Computed values

Calculations on SrZnO2 in Pna21, orthorhombic with PBEsol yield a mean electron effective mass of 0.34 m_e.
With rVV10, we obtain for an As dopant on a S site (As_S) (site 1 of 2) in 4Hb-TaS2 (1 in 24) a density of states within about 0.4 eV of the Fermi level of 0.532 states/eV per atom.
Calculations on Pt2SnGeSe2 in P21, monoclinic with PBEsol yield a formation energy of -0.58 eV/atom.
Calculations on Fr2AsCl5 in I4mm with PBEsol yield a theoretical widest gap near the Fermi level of 3.090 eV and a theoretical gap between filled and empty levels of 3.090 eV.
Calculations on La4PtSeTe2 in Imma, orthorhombic with HSE06 (remark: doubtful: it includes the strain energy of another functional's geometry) yield a formation energy of -1.76 eV/atom.
With BEEF-vdW, we obtain for CaPtCuGa2 in I-4m2, tetragonal a density of states within about 0.2 eV of the Fermi level of 0.499 states/eV per atom.
Calculations on a (0001)-oriented surface of Ag3Zn3Al in P63/m, hexagonal (6.7 Å film) with PET-OMat-S (machine-learned potential) yield a surface energy of 0.66 J/m2.
With PBEsol, we obtain for a neutral Sb vacancy defect (Vac_Sb) in RbAlSbH in R3m, rhombohedral (32-atom cell) (remark: doubtful: the moment doesn't fit the electron count, so bands are partly filled on this k-mesh) a theoretical gap between filled and empty levels of 0.000 eV.
Calculations on a (001)-oriented surface of AuAg in Pmma, orthorhombic (10.0 Å film) with EAM (force field) yield a surface energy of 1.19 J/m2.
With MACE-MPA-0 (machine-learned potential), we obtain for YMn2Si in R3m, rhombohedral an elastic constant C44 of 54.85 GPa, a Poisson's ratio (Hill average) of 0.264, a longitudinal speed of sound in a polycrystal of 5.752 km/s, a transverse speed of sound in a polycrystal of 3.258 km/s and an elastic Debye temperature of 417.9 K.
Calculations on a (100)-oriented surface of Ir2Co in C2/m, monoclinic (14.0 Å film) with SOGGA yield a density of states within about 0.2 eV of the Fermi level of 1.321 states/eV per atom, a spin polarisation near the Fermi level of -7.23 % and a largest spin moment on one atom of 1.596 μB.
With r2SCAN, we obtain for Zr3NiSi3 in C2/m, monoclinic a density of states within about 0.4 eV of the Fermi level of 0.460 states/eV per atom.